Simulation summary

orthorhombic SiGe [Pmna], ε_biax = -3% in the (001) plane, all other strains zero by r²SCAN → mean NN distance 2.334 Å, distance from silicon to the closest atom in its first coordination shell 2.314 Å, distance from Si to its farthest first-shell neighbor 2.354 Å
L12 AuCu3, under +1.5% shear between [110] and [001] by GGA-PBEsol → mean NN distance 2.624 Å, distance from copper to the closest atom in its first coordination shell 2.624 Å, distance from Cu to its farthest first-shell neighbor 2.652 Å
monoclinic Sc3InAlN5 [Cm], ε_biax = +3.6% in the (100) plane, all other strains zero by r²SCAN → mean NN distance 2.195 Å, distance from nitrogen to the closest atom in its first coordination shell 2.149 Å, distance from N to its farthest first-shell neighbor 2.466 Å
Ta5N6 [P63/mcm], +2% biaxial strain in the (0001) plane, other dimensions held by GGA-PBEsol → mean NN distance 2.162 Å, distance from nitrogen to the closest atom in its first coordination shell 2.148 Å, distance from N to its farthest first-shell neighbor 2.205 Å
Fe2Co5Ni [P4/mmm], +2% uniaxial strain along [001], other dimensions held by GGA-PBEsol → mean NN distance 2.444 Å, distance from nickel to the closest atom in its first coordination shell 2.444 Å, distance from Ni to its farthest first-shell neighbor 2.476 Å
InGaSSe [P3m1], +3% biaxial strain in the (0001) plane, other dimensions held by PBE+D3(BJ) → mean NN distance 2.534 Å, distance from selenium to the closest atom in its first coordination shell 2.529 Å, distance from Se to its farthest first-shell neighbor 2.638 Å
gamma-MoNi3, using the TaNi3 cell parameters by GGA-PBEsol → mean NN distance 2.518 Å, mean distance d_avg of the 12 nearest atoms from the Mo site 2.564 Å
CsGaS2-mC16, ε_biax = +2.4% in the (001) plane, all other strains zero by GGA-PBE → mean NN distance 2.695 Å, distance from gallium to the closest atom in its first coordination shell 2.329 Å, distance from Ga to its farthest first-shell neighbor 2.329 Å